Computed values

r²SCAN+rVV10 with HSE06 band edges gives the Nb2O5 (100) (C2/c)/Sb2TeSe2 (0001) (R3m) heterointerface (remark: this method missed its lab check) a conduction-band offset (Nb2O5 minus Sb2TeSe2) of 0.22 eV.
r²SCAN+rVV10 with HSE06 band edges predicts that the Cu2CdSiTe4 (001) (I-42m)/PbS (100) (Fm-3m) heterointerface (remark: this method missed its lab check) has a conduction-band offset (Cu2CdSiTe4 minus PbS) of 1.14 eV.
DFT-HSE06 gives F-43m InP(100) on I-42d CdSnP2(100), fit 2 (remark: not checked against measurements) a conduction-band offset (InP minus CdSnP2) of 0.15 eV.
r²SCAN+rVV10 with HSE06 band edges gives the TlInSe2 (100) (I4/mcm)/MnTe (10-10) (P6_3/mmc) heterointerface (remark: this method missed its lab check) a conduction-band offset (TlInSe2 minus MnTe) of -0.81 eV.